1. N dangling bond (backed by three Ga) with added H near the interface of Al2SiO5 on GaN(0001), 1.2 Å deep in GaN, interface 2, N-face (000-1) GaN/Al$_2$SiO$_5$: HSE06 (remark: one site in one model; a lower structure may be missing; not checked against measurements) binding energy (positive if bound) relative to interstitial H 5.1 Å into the GaN (Fermi level at the VBM of GaN) 1.96 eV, binding energy (positive if bound) relative to interstitial H 5.1 Å into the GaN (Fermi level at mid-gap of GaN) 3.33 eV, binding energy (positive if bound) relative to interstitial H 5.1 Å into the GaN (Fermi level at the CBM of GaN) 2.45 eV